compound & system & method & remark & result \\
\hline
Si(100)-(2×1), with one H on each dimer atom & etch step (*Si)2(*SiH)SiI + I2(g) → (*Si)(*SiH)SiI2 + *SiI (I2 breaking the Si-Si back bond), 1.18 nm² cell & HSE06-D3(BJ)//r2SCAN+rVV10 & its k-points omit Γ, so the gap may be too wide & calculated band gap of the thin slab before the reaction step, including surface states 2.11 eV; energy of the highest occupied state of the initial slab, referenced to vacuum -5.70 eV; slab LUMO energy vs. vacuum before the reaction step -3.59 eV; calculated energy gap E$_g$ of the thin slab with its surface states after reaction, before product desorption 1.92 eV \\
c-boron nitride & vacancy-hydrogen pair (Va$_\text{B}$–H$_\text{i}$), charge -2, C3v symmetry, local vibrational mode: the only one, mainly a stretch of N-H & DFT (r2SCAN) & the neighbours' giving way would lower it by roughly 1% & anharmonic fundamental frequency in the independent-mode approximation 2584 cm^-1; ν$_{anh}$(0→2) 4837 cm^-1; anharmonic fundamental wavenumber with deuterium substituted for hydrogen 1953 cm^-1; anharmonic isotopic frequency ratio ν_H/ν$_D$ 1.323; relative anharmonic shift from the harmonic wavenumber -10.0 % \\
sodium and gallium co-doped ZnO, hexagonal BN-like polymorph with planarity enforced, 4.17% and 4.17% of cation sites respectively & zero stress, one Zn$_{44}$Na$_2$Ga$_2$O$_{48}$ special quasirandom structure (SQS) & DFT (r2SCAN) & not checked against measurements & ΔE relative to wurtzite 106.7 meV per formula unit \\
bare NiSi(010), in the setting Pnma, whose b is the shortest axis & recoil ejection of Si from the surface, kick 25° from the outward normal at a random open azimuth to the Si atom, which has 4 Si-Ni and 1 Si-Si bonds to the surface and lies 0.01 Å below the highest atom, 1.13 nm² cell at 0 K, one trajectory after a recoil of 9.137 eV & r2SCAN molecular dynamics & - & normal kinetic energy of the Si atom at 8.03 fs 7.05 eV; normal kinetic energy of the Si atom at 15.21 fs 6.28 eV; normal kinetic energy of the Si atom at 22.84 fs 5.25 eV; normal kinetic energy of the Si atom at 31.05 fs 4.03 eV; normal kinetic energy of the Si atom at 41.58 fs 2.79 eV; normal kinetic energy of the Si atom at 54.81 fs 1.82 eV \\